| crystal | symmetry | case | method | result |
|---|---|---|---|---|
| cubic Al1 W3 | #223 | Cd at the Al position (CdAl), substituted fraction x = 1/8 | BEEF-vdW | average DOS within approximately ±0.4 eV of the Fermi level 0.383 states/eV per atom |
| tetragonal ordered SrAg2Sb0.5As1.5 | #115 | neutral Sr vacancy (VSr), 30-atom supercell | r²SCAN+SOC | average DOS within approximately ±0.4 eV of the Fermi level 0.316 states/eV per atom |
| cubic Ru2 W1 Zn1 | #225 | neutral W vacancy (VW), 32-atom supercell | PBEsol | average DOS within approximately ±0.4 eV of the Fermi level 0.543 states/eV per atom |
| FePd7 | Fm-3m | neutral Pd vacancy (next to 2 Fe and 10 Pd), 32-atom cell | PBEsol | average DOS within approximately ±0.4 eV of the Fermi level 1.233 states/eV per atom; spin polarization near EF -29.39 %; net spin magnetic moment per cell 22.27 μ_B; largest atomic spin magnetic moment 3.408 μ_B |
| PtIn2 | Fm-3m | Hg substituting for In, 1 in 16 | r²SCAN+SOC | average DOS within approximately ±0.4 eV of the Fermi level 0.396 states/eV per atom |
| monoclinic C2 N6 Nb3 Ti5 | #6 | Sb at the Nb position (SbNb) (next to 1 C and 5 N), substituted fraction x = 1/6 | HSE06 | average DOS within approximately ±0.4 eV of the Fermi level 0.303 states/eV per atom |
| cubic Al1 Co1 Cu1 Ru1 | #216 | Ni at the Ru position (NiRu), substituted fraction x = 1/8 | AM05 | average DOS within approximately ±0.4 eV of the Fermi level 1.102 states/eV per atom; spin polarization near EF -35.92 %; net spin magnetic moment per cell 11.01 μ_B; largest atomic spin magnetic moment 1.134 μ_B |
| rhombohedral C4 N1 Ti4 W1 | #166 | neutral antisite N on the C sublattice (NC) (next to 3 Ti and 3 W), 40-atom supercell | SG4 | average DOS within approximately ±0.4 eV of the Fermi level 0.285 states/eV per atom |
| tetragonal Ir9 Pd1 W2 | #123 | - | HLE17 | average DOS within approximately ±0.4 eV of the Fermi level 0.756 states/eV per atom |
| modified-fluorite RuO2 | - | Lu at the Ru position (LuRu), substituted fraction x = 1/8 | OFR2 | average DOS within approximately ±0.4 eV of the Fermi level 0.588 states/eV per atom |
| orthorhombic Cu4 Ni1 Rh3 | #65 | - | PBEsol | average DOS within approximately ±0.4 eV of the Fermi level 1.423 states/eV per atom; spin polarization near EF -13.98 %; largest atomic spin magnetic moment 0.353 μ_B; Rh3Ni5–Rh3Cu5 mixing energy (Cmmm endmembers as reference) 38.72 meV per atom |
| monoclinic Ga4 Ni1 Sc1 | #11 | Cd at the Ga position (CdGa) (2-fold site), substituted fraction x = 1/16 | optB88-vdW | average DOS within approximately ±0.4 eV of the Fermi level 0.335 states/eV per atom |